Mo7WN8 (space group C2/m)
functional: r2SCAN+D3(BJ)-ATM
calculated band gap: 0.00 eV